First-principles data

With GFN1-xTB (tight binding), we obtain for monoclinic Ga3ScO6 in Cm, No. 8 a volume of 10.8 Å³ per atom.